Simulation summary

the aqueous cleavage of the Ti-O bond of TiF3-OTi(OH)3 (a cluster model of TiO2) by F⁻, 3 further explicit waters, etchant at 1 mol/L, a path on which the metal first binds the new group by LC-ωPBE-D3(BJ)/SMD//B3LYP-D4 (remark: this method missed its lab check; includes the metal's uptake of water; the metal may hold too few waters; forms with a further bridge, which can be much lower, were left out) => ΔG(separated reactants → reactant complex) at 25 °C -20.4 kJ mol⁻¹, first transition-state free energy with respect to infinitely separated reactants (titanium–fluorine bond formation and hydrogen transfer, 25 °C) 7.9 kJ mol⁻¹, free-energy difference at 25 °C (first intermediate, with the bond intact and a non-water entering group attached to the metal, minus separated reactants) -49.1 kJ mol⁻¹, G_rel of the 2nd TS (3 H transfers, T = 25 °C, zero at isolated reactants) -4.9 kJ mol⁻¹, Gibbs free energy change at 25 °C from the separated reactants to the second intermediate, with the bond intact and a new non-water ligand on the metal center -35.2 kJ mol⁻¹, free energy at 25 °C of the third activated complex (cleavage of the Ti-O bond) with the separated reactants taken as zero -6.4 kJ mol⁻¹
H3PO4-mediated Si–O bond scission in aqueous Si(OH)3-OAl(OH)2(H2O) (a molecular model of aluminum silicate), 3 further explicit waters, etchant at 1 mol/L, associative path by LC-ωPBE-D3(BJ)/SMD//B3LYP-D4 (remark: this method missed its lab check; includes the metal's uptake of water; the metal may hold too few waters; forms with a further bridge, which can be much lower, were left out) => ΔG(separated reactants → reactant complex) at 25 °C -11.5 kJ mol⁻¹, ΔG(separated reactants → TS1) for Si-O formation with 2 H transfers at 25 °C 38.2 kJ mol⁻¹, Gibbs free energy of the first intermediate (adduct) relative to the separated reactants at 25 °C 23.3 kJ mol⁻¹, ΔG of TS2 vs. separated reactants (H transfer, 25 °C) 36.7 kJ mol⁻¹, Gibbs free energy of the second intermediate (adduct) relative to the separated reactants at 25 °C 30.0 kJ mol⁻¹, G_rel of TS3 (breaking Si···O bond, 2 H transfers, zero at separated reactants, 25 °C) 40.7 kJ mol⁻¹
aqueous cleavage of the B-O bond of B(OH)2-OSi(OH)3 (a cluster model of borosilicate glass) by NH2OH (by its O), 3 further explicit waters, etchant at 1 mol/L, associative path by ωB97M-V/C-PCM//B3LYP-D4 (remark: this method missed its lab check) => ΔG(separated reactants → reactant complex) at 25 °C 17.3 kJ mol⁻¹, ΔG‡(TS1) vs. separated reactants (B–O formation, 25 °C) 41.5 kJ mol⁻¹, Gibbs free energy of the first intermediate (adduct) relative to the separated reactants at 25 °C 5.0 kJ mol⁻¹, ΔG of TS2 vs. separated reactants (H transfer, 25 °C) 61.1 kJ mol⁻¹, Gibbs free energy of the second intermediate (adduct) relative to the separated reactants at 25 °C 60.3 kJ mol⁻¹, free energy at 25 °C of the third activated complex (cleavage of the B-O bond) with the separated reactants taken as zero 58.3 kJ mol⁻¹
aqueous oxidation of the Ge-H bond of GeH(GeH3)2-H (a cluster model of germanium) by H2O2 with F⁻, 3 further explicit waters, etchant at 1 mol/L, its parts already together, one-step oxidation by r²SCAN-D4/SMD//B3LYP-D4 (remark: this method missed its lab check) => ΔG(separated reactants → reactant complex) at 25 °C 21.2 kJ mol⁻¹, Gibbs energy of the transition state relative to the separated reactants (Ge-O forms, H-O forms, Ge-H breaks, O-O breaks and H transfer, 25 °C) 91.7 kJ/mol, ΔG_PC relative to isolated reactants (T = 25 °C) -332.5 kJ mol⁻¹
Ge(SiH3)(OH)2-SiH3 + H2O2 reaction in water (Ge–Si bond oxidation, cluster model of SiGe), 2 further explicit waters, etchant at 1 mol/L, multistep oxidation by ωB97M-V/C-PCM//B3LYP-D4 (remark: this method missed its lab check) => ΔG(separated reactants → reactant complex) at 25 °C 14.2 kJ mol⁻¹, Gibbs free energy change from the isolated reactants to the first intermediate, in which the bond remains intact, at 25 °C 86.2 kJ mol⁻¹, Gibbs energy of the second intermediate relative to the separated reactants (with the bond whole, 25 °C) 65.0 kJ/mol, Gibbs energy of the third transition state relative to the separated reactants (Ge-O forms, Ge-Si breaks, O-O breaks and 3 H transfers, 25 °C) 82.3 kJ/mol, ΔG_PC relative to isolated reactants (T = 25 °C) -448.9 kJ mol⁻¹
the aqueous cleavage of the Si-Si bond of Si(SiH3)3-SiH3 (a cluster model of silicon) by OH⁻, 3 further explicit waters, etchant at 1 mol/L, direct path with no adduct by r²SCAN-D4/SMD//B3LYP-D4 (remark: this method missed its lab check) => ΔG(separated reactants → reactant complex) at 25 °C 33.8 kJ mol⁻¹, ΔG(TS1) vs. separated reactants (Si-O forms, Si-Si breaks, H transfer, 25 °C) 69.1 kJ mol⁻¹, ΔG(separated reactants → intermediate) at 25 °C, with the bond cleaved and a new substituent on the central atom 48.3 kJ mol⁻¹, ΔG of TS2 vs. separated reactants (H transfer, 25 °C) 53.5 kJ mol⁻¹, ΔG_PC relative to isolated reactants (T = 25 °C) -45.0 kJ mol⁻¹
the aqueous cleavage of the Ge-Si bond of GeH2(SiH3)-SiH3 (a cluster model of SiGe) by water, 3 further explicit waters, in pure water, direct path with no adduct by r²SCAN-D4/SMD//B3LYP-D4 (remark: this method missed its lab check) => ΔG(separated reactants → reactant complex) at 25 °C 21.6 kJ mol⁻¹, relative Gibbs free energy of TS1 (Ge-O bond making, Ge-Si bond breaking, 25 °C, separated reactants = 0) 197.2 kJ mol⁻¹, ΔG(separated reactants → intermediate) at 25 °C, with the bond cleaved and a new substituent on the central atom 181.1 kJ mol⁻¹, ΔG_PC relative to isolated reactants (T = 25 °C) 31.7 kJ mol⁻¹
Si–N bond cleavage by F⁻ in the silicon nitride cluster model Si(OH)3-NH2 in aqueous solution, 3 further explicit waters, etchant at 1 mol/L, associative path by LC-ωPBE-D3(BJ)/SMD//B3LYP-D4 (remark: this method missed its lab check) => ΔG(separated reactants → reactant complex) at 25 °C 22.3 kJ mol⁻¹, ΔG‡(TS1) vs. separated reactants (Si–F formation, 25 °C) 44.6 kJ mol⁻¹, Gibbs free energy of the first intermediate (adduct) relative to the separated reactants at 25 °C 38.2 kJ mol⁻¹, ΔG of TS2 vs. separated reactants (H transfer, 25 °C) 49.8 kJ mol⁻¹, Gibbs free energy of the second intermediate (adduct) relative to the separated reactants at 25 °C 31.7 kJ mol⁻¹, TS3 free energy referenced to the free reactants (H transfer, 25 °C) 33.2 kJ mol⁻¹
Si–C bond-breaking reaction of Si(OH)3-CH2SiH3 (a cluster modeling SiC or SiCO) with F⁻ in water, 1 further explicit water, etchant at 1 mol/L, associative path by PBE0-D3(BJ)/SMD//B3LYP-D4 (remark: this method missed its lab check; with so few waters the separated reactants lie too high, so the etchant seems too reactive) => ΔG(separated reactants → reactant complex) at 25 °C -15.1 kJ mol⁻¹, ΔG‡(TS1) vs. separated reactants (Si–F formation, 25 °C) 17.8 kJ mol⁻¹, ΔG_IM relative to the sum of the isolated reactants (adduct intermediate, T = 25 °C) 8.0 kJ mol⁻¹, G(TS2) − ΣG(isolated reactants) for Si–C bond breaking with H transfer at 25 °C 92.5 kJ mol⁻¹, ΔG_PC relative to isolated reactants (T = 25 °C) -74.5 kJ mol⁻¹
water-induced splitting of the Si(OH)3-OB(OH)2 cluster (borosilicate glass model) at its Si-O linkage in aqueous medium, 3 further explicit waters, in pure water, associative path by ωB97M-V/SMD//B3LYP-D4 (remark: this method missed its lab check) => ΔG(separated reactants → reactant complex) at 25 °C 11.5 kJ mol⁻¹, Gibbs free energy of the first intermediate (adduct) relative to the separated reactants at 25 °C 47.4 kJ mol⁻¹, G_rel of the 2nd TS (2 H transfers, T = 25 °C, zero at isolated reactants) 77.9 kJ mol⁻¹, Gibbs free energy of the second intermediate (adduct) relative to the separated reactants at 25 °C 77.3 kJ mol⁻¹, ΔG_PC relative to isolated reactants (T = 25 °C) 12.2 kJ mol⁻¹
the aqueous cleavage of the Al-O bond of Al(OH)2(H2O)-OAl(OH)2(H2O) (a cluster model of Al2O3) by H2PO4⁻, 3 further explicit waters, etchant at 1 mol/L, a path on which the metal first binds the new group by ωB97M-V/SMD//B3LYP-D4 (remark: this method missed its lab check; includes the metal's uptake of water; the metal may hold too few waters; forms with a further bridge, which can be much lower, were left out) => ΔG(separated reactants → reactant complex) at 25 °C -14.3 kJ mol⁻¹, ΔG‡(TS1) vs. separated reactants (Al–O formation, 25 °C) -2.7 kJ mol⁻¹, ΔG(separated reactants → intermediate) at 25 °C, with the bond still intact and a new ligand other than water on the metal -47.8 kJ mol⁻¹, Gibbs free energy of TS2 (Al–O bond cleavage) relative to the separated reactants at 25 °C -8.6 kJ mol⁻¹, ΔG_PC relative to isolated reactants (T = 25 °C) -32.1 kJ mol⁻¹
hydrolysis of the Ge-H bond of GeH(SiH3)(OH)-H (SiGe cluster model) in water, 3 further explicit waters, in pure water, direct path with no adduct by ωB97M-V/C-PCM//B3LYP-D4 (remark: this method missed its lab check) => ΔG(separated reactants → reactant complex) at 25 °C 16.8 kJ mol⁻¹, Gibbs energy of activation Δ‡G from separated reactants (germanium–oxygen bond formation, germanium–hydrogen bond cleavage and 3 hydrogen transfers, T = 25 °C) 170.7 kJ mol⁻¹, ΔG_PC relative to isolated reactants (T = 25 °C) -5.4 kJ mol⁻¹
H3O⁺-mediated Si–N hydrolysis in the SiN_x cluster model Si(OH)3-NH2 in aqueous acid, 6 further explicit waters, etchant at 1 mol/L, associative path by PBE0-D3(BJ)/SMD//B3LYP-D4 (remark: this method missed its lab check) => ΔG(separated reactants → reactant complex) at 25 °C -19.4 kJ mol⁻¹, ΔG‡(TS1) vs. separated reactants (Si–O formation, 25 °C) 5.1 kJ mol⁻¹, Gibbs free energy of the first intermediate (adduct) relative to the separated reactants at 25 °C -14.3 kJ mol⁻¹, Gibbs free energy of the second intermediate (adduct) relative to the separated reactants at 25 °C -11.0 kJ mol⁻¹, free energy at 25 °C of the third activated complex (cleavage of the Si-N bond) with the separated reactants taken as zero 10.1 kJ mol⁻¹, ΔG_PC relative to isolated reactants (T = 25 °C) -81.6 kJ mol⁻¹
reaction of HF with GaF2(H2O)–OGa(OH)2(H2O) (model compound for Ga2O3) that cleaves the Ga–O linkage in aqueous solution, 3 further explicit waters, etchant at 1 mol/L, a path on which the metal first binds the new group by LC-ωPBE-D3(BJ)/SMD//B3LYP-D4 (remark: this method missed its lab check; includes the metal's uptake of water; the metal may hold too few waters; forms with a further bridge, which can be much lower, were left out) => ΔG(separated reactants → reactant complex) at 25 °C -7.1 kJ mol⁻¹, first transition-state free energy with respect to infinitely separated reactants (gallium–fluorine bond formation and hydrogen transfer, 25 °C) 1.3 kJ mol⁻¹, ΔG(separated reactants → intermediate) at 25 °C, with the bond still intact and a new ligand other than water on the metal -18.8 kJ mol⁻¹, Gibbs free energy of TS2 (Ga–O bond cleavage) relative to the separated reactants at 25 °C 3.0 kJ mol⁻¹, ΔG_PC relative to isolated reactants (T = 25 °C) -15.1 kJ mol⁻¹
the aqueous cleavage of the Si-F bond of Si(OH)3-F by water (helped by HF), 3 further explicit waters, etchant at 1 mol/L, associative path by PBE0-D3(BJ)/SMD//B3LYP-D4 (remark: this method missed its lab check) => ΔG(separated reactants → reactant complex) at 25 °C 13.4 kJ mol⁻¹, ΔG(separated reactants → TS1) for Si-O formation with 3 H transfers at 25 °C 54.9 kJ mol⁻¹, ΔG_IM relative to the sum of the isolated reactants (adduct intermediate, T = 25 °C) 49.5 kJ mol⁻¹, ΔG(TS2, Si–F cleavage + H transfer) vs. separated reactants at 25 °C 75.0 kJ mol⁻¹, ΔG_PC relative to isolated reactants (T = 25 °C) 32.2 kJ mol⁻¹
cleavage of the Al–O bond of [Al(OH)3-OSi(OH)3]⁻ (a cluster model for aluminum silicate) by OH⁻ in water, 3 further explicit waters, etchant at 1 mol/L, hydrolysis by r²SCAN-D4/SMD//B3LYP-D4 (remark: this method missed its lab check; continuum solvation is poor at so high a charge; includes the metal's uptake of water; the metal may hold too few waters; forms with a further bridge, which can be much lower, were left out) => ΔG(separated reactants → reactant complex) at 25 °C -8.6 kJ mol⁻¹, ΔG‡ (Al–O cleavage, 25 °C, vs. separated reactants) 33.3 kJ mol⁻¹, ΔG_PC relative to isolated reactants (T = 25 °C) 8.3 kJ mol⁻¹
aqueous cleavage of the Si-O bond of SiF3-OSO2OH (a cluster model of SiO2 in sulfuric acid) by H3PO4, 3 further explicit waters, etchant at 1 mol/L, associative path by ωB97M-V/SMD//B3LYP-D4 (remark: this method missed its lab check) => ΔG(separated reactants → reactant complex) at 25 °C -39.1 kJ mol⁻¹, ΔG‡(TS1) vs. separated reactants (Si–O formation, 25 °C) -31.0 kJ mol⁻¹, Gibbs free energy of the first intermediate (adduct) relative to the separated reactants at 25 °C -57.1 kJ mol⁻¹, G_rel(TS2) at 25 °C (Si–O bond making, isolated reactants = 0) -39.2 kJ mol⁻¹, Gibbs free energy of the second intermediate (adduct) relative to the separated reactants at 25 °C -70.1 kJ mol⁻¹, G_rel of the 3rd TS (Si–O bond scission with H transfer, T = 25 °C, zero at isolated reactants) -32.9 kJ mol⁻¹
H3PO4-assisted hydrolysis of the Si–O bond in Si(OSiH3)(CH3)2-OSiH3 (a low-k organosilicate cluster model) in aqueous solution, 3 further explicit waters, etchant at 1 mol/L, direct path with no adduct by ωB97M-V/SMD//B3LYP-D4 (remark: this method missed its lab check) => ΔG(separated reactants → reactant complex) at 25 °C 27.4 kJ mol⁻¹, Gibbs free energy of the transition state (Si–O formation, Si–O cleavage and 4 H transfers) relative to the separated reactants at 25 °C 102.8 kJ mol⁻¹, ΔG_PC relative to isolated reactants (T = 25 °C) 38.2 kJ mol⁻¹
Nb-N cleavage by F⁻(aq) in NbO(OH)2-NHNbO(OH)2 (oxidized Nb nitride surface, cluster model), 3 further explicit waters, etchant at 1 mol/L, a path on which the metal first binds the new group by PBE0-D3(BJ)/SMD//B3LYP-D4 (remark: this method missed its lab check; includes the metal's uptake of water; the metal may hold too few waters; forms with a further bridge, which can be much lower, were left out) => ΔG(separated reactants → reactant complex) at 25 °C -42.9 kJ mol⁻¹, ΔG‡(TS1) vs. separated reactants (Nb–F formation, 25 °C) -32.3 kJ mol⁻¹, ΔG(separated reactants → intermediate) at 25 °C, with the bond still intact and a new ligand other than water on the metal -77.3 kJ mol⁻¹, ΔG_PC relative to isolated reactants (T = 25 °C) -115.3 kJ mol⁻¹
aqueous cleavage of the Ti-N bond of Ti(OH)3-NHTi(OH)3 (a cluster model of the oxidised surface of a nitride of Ti) by HF2⁻ with NH4⁺, 3 further explicit waters, etchant at 1 mol/L, its parts already together, a path on which the metal first binds the new group by LC-ωPBE-D3(BJ)/SMD//B3LYP-D4 (remark: this method missed its lab check; includes the metal's uptake of water; the metal may hold too few waters; forms with a further bridge, which can be much lower, were left out) => ΔG(separated reactants → reactant complex) at 25 °C -8.7 kJ mol⁻¹, first transition-state free energy with respect to infinitely separated reactants (titanium–fluorine bond formation and hydrogen transfer, 25 °C) 14.1 kJ mol⁻¹, free-energy difference at 25 °C (first intermediate, with the bond intact and a non-water entering group attached to the metal, minus separated reactants) -52.4 kJ mol⁻¹, G_rel(TS2) at 25 °C (Ti–F bond making, isolated reactants = 0) -29.3 kJ mol⁻¹, Gibbs free energy change at 25 °C from the separated reactants to the second intermediate, with the bond intact and a new non-water ligand on the metal center -72.4 kJ mol⁻¹, free energy at 25 °C of the third activated complex (cleavage of the Ti-N bond) with the separated reactants taken as zero -46.5 kJ mol⁻¹
Si-H oxidation in Si(SiH3)(SnH3)(OH)-H (SiGeSn model cluster) by CH3COOOH(aq), 3 further explicit waters, etchant at 1 mol/L, multistep oxidation by r²SCAN-D4/SMD//B3LYP-D4 (remark: this method missed its lab check) => ΔG(separated reactants → reactant complex) at 25 °C 14.9 kJ mol⁻¹, ΔG(separated reactants → TS1) for Si-O formation with 2 H transfers at 25 °C 55.0 kJ mol⁻¹, ΔG_IM relative to the sum of the isolated reactants (adduct intermediate, T = 25 °C) 43.5 kJ mol⁻¹, Gibbs free energy of TS2 (H–O formation, Si–H and O–O cleavage, H transfer) relative to the separated reactants at 25 °C 57.1 kJ mol⁻¹, ΔG_PC relative to isolated reactants (T = 25 °C) -414.1 kJ mol⁻¹
aqueous Zr(OH)3-OZr(OH)3 + F⁻ reaction (Zr–O cleavage, ZrO2 cluster model), 3 further explicit waters, etchant at 1 mol/L, a path on which the metal first binds the new group by ωB97M-V/C-PCM//B3LYP-D4 (remark: this method missed its lab check; includes the metal's uptake of water; the metal may hold too few waters; forms with a further bridge, which can be much lower, were left out) => ΔG(separated reactants → reactant complex) at 25 °C -67.4 kJ mol⁻¹, ΔG‡(TS1) vs. separated reactants (Zr–F formation, 25 °C) -42.3 kJ mol⁻¹, ΔG(separated reactants → intermediate) at 25 °C, with the bond still intact and a new ligand other than water on the metal -128.4 kJ mol⁻¹, Gibbs free energy of TS2 (Zr–O bond cleavage) relative to the separated reactants at 25 °C -67.0 kJ mol⁻¹, ΔG_PC relative to isolated reactants (T = 25 °C) -113.7 kJ mol⁻¹
Si–Si bond-breaking reaction of SiH(SiH3)2-SiH3, a cluster model for silicon, with HF plus HCl in water, 3 further explicit waters, etchant at 1 mol/L, its parts already together, direct path with no adduct by DLPNO-CCSD(T)/CBS//B3LYP-D4 plus ωB97M-V/SMD solvation (remark: this method missed its lab check) => ΔG(separated reactants → reactant complex) at 25 °C 31.4 kJ mol⁻¹, Gibbs energy of activation Δ‡G at 25 °C referenced to the separated reactants (Si–F bond making, Si–Si bond breaking, 2 hydrogen transfers) 138.3 kJ mol⁻¹, ΔG_PC relative to isolated reactants (T = 25 °C) -45.2 kJ mol⁻¹
aqueous cleavage of the Si-Si bond of Si(BH3⁻)(SiH3)(OH)-SiH3 (a cluster model of silicon with boron) by water, 3 further explicit waters, in pure water, direct path with no adduct by ωB97M-V/SMD//B3LYP-D4 (remark: this method missed its lab check) => ΔG(separated reactants → reactant complex) at 25 °C 16.5 kJ mol⁻¹, Gibbs energy at 25 °C of transition state 1 (Si–O formation with Si–Si scission) with respect to the infinitely separated reactants 110.2 kJ mol⁻¹, ΔG(separated reactants → intermediate) at 25 °C, with the bond cleaved and a new substituent on the central atom 91.2 kJ mol⁻¹, ΔG_PC relative to isolated reactants (T = 25 °C) -80.1 kJ mol⁻¹